DFT results

LDA (VWN) predicts that cubic InAg₂Mg (Fm3̄m, #225) has a density of states within about 0.2 eV of the Fermi level of 0.212 states/eV per atom and a mean Fermi velocity of 13.90 10⁵ m/s.
AM05 gives cubic Co₄NbSc (F4̄3m, #216) (+1% biaxial strain in the (110) plane) a density of states within about 0.2 eV of the Fermi level of 1.318 states/eV per atom.
DFT (PBEsol) gives tetragonal PdTiZr (I4mm, #107) a density of states within about 0.2 eV of the Fermi level of 0.797 states/eV per atom, a mean Fermi velocity of 3.285 10⁵ m/s, a shear modulus (Hill average) of 44.84 GPa, a Young's modulus (Hill average) of 121.8 GPa, an elastic constant C11 of 209.5 GPa and an elastic constant C12 of 95.23 GPa.
HSE06 hybrid DFT predicts that orthorhombic AgIrRu₂ (Pmmm, #47) has a density of states within about 0.2 eV of the Fermi level of 0.810 states/eV per atom and a mean Fermi velocity of 4.482 10⁵ m/s.
AM05 gives rhombohedral Al₃MoY₂ (R3̄m, #166) a density of states within about 0.2 eV of the Fermi level of 0.772 states/eV per atom.
AM05 gives D022 VAl3 (I4/mmm) (+1% biaxial strain in the (110) plane, other dimensions held) a density of states within about 0.2 eV of the Fermi level of 0.260 states/eV per atom, a mean Fermi velocity of 1.990 10⁵ m/s, an energy relative to the unstrained cell of 2.945 meV/atom and a mean in-plane stress, positive in tension of 3.297 GPa.
MS-PBEl predicts that orthorhombic Pd₃AuW₂ (Pmm2, #25) has a density of states within about 0.2 eV of the Fermi level of 0.496 states/eV per atom.
DFT (PBEsol) predicts that TiOs2Ge (Fm-3m) has a density of states within about 0.2 eV of the Fermi level of 0.053 states/eV per atom.